[rev-vdW-DF2] O₂* on Ru(0001) at an EtCp precoverage of 1.9 nm⁻², 1.59 nm² of surface per periodic cell (remark: an adsorbed state may be short-lived): d(O_ads–Ru_surf), shortest = 1.98 Å, intra-adsorbate O–O bond length = 1.50 Å